| crystal | system | method | remark | energy relative to the polar orthorhombic Pca2_1 film [meV per formula unit] |
|---|---|---|---|---|
| Sc-doped polar orthorhombic Hf₀.₅Zr₀.₅O₂ (Pca2₁) with Sc on 6.25% of cation sites and charge-compensating vacancies on 1.56% of O sites | lattice-matched to the polar phase's (111) plane under +1% biaxial strain, own minimum-energy orientation, cation disorder from a single Hf₁₅Zr₁₅Sc₂O₆₃ SQS | r²SCAN+rVV10 | not checked against measurements | 0.0 |
| Ti-doped monoclinic Hf₀.₅Zr₀.₅O₂ (P21/c) with 6.25% of cation sites substituted | lattice-matched to the polar phase's (001) plane under -1% biaxial strain, own minimum-energy orientation, cation disorder from a single Hf₁₅Zr₁₅Ti₂O₆₄ SQS | LDA | not checked against measurements | -40.4 |
| t-ZrO₂:Ba (P42/nmc) with 3.12% Ba on the cation sublattice and 1.56% charge-compensating V_O on the O sublattice | lattice-matched to the polar phase's (111) plane under -3% biaxial strain, own minimum-energy orientation, cation disorder from a single Zr₃₁BaO₆₃ SQS | LDA | the same calculation in r2SCAN+rVV10 missed its lab check; the tetragonal cell is distorted, and is tetragonal only on average | -43.9 |
| HfO₂ in the centrosymmetric, antipolar orthorhombic Pbca structure | epitaxially strained to the (101) plane of the polar phase at -2% biaxial strain, in its own lowest-energy orientation | r²SCAN+rVV10 | not checked against measurements | -29.2 |